Simulation summary

Cmcm BaZnOS(010) on Fddd RuAl2(001)
functional: r2SCAN+rVV10 with HSE06 band edges
valence band offset ΔEv (positive if lower in RuAl2): -3.00 eV
conduction band offset ΔEc (positive if lower in RuAl2): -0.21 eV

Pnma YAlO3(100)/Fm-3m Ag(110) interface
functional: r2SCAN+rVV10
remark: this method missed its lab check
film's static dielectric constant along the surface normal: 15.9